DFT results

When C22H30MgO10 [P-1] is calculated with r2SCAN+rVV10, the V/N is 8.8 Å^3/atom.
When the potassium cobalt scandium bromide KCoScBr6 [C2] is calculated with r2SCAN+U+rVV10, the mean Bader atomic volume of potassium is 21.9 Å³, the mean Bader atomic volume of cobalt is 11.6 Å³, the mean Bader atomic volume of scandium is 10.3 Å³ and the mean Bader atomic volume of bromine is 38.6 Å³.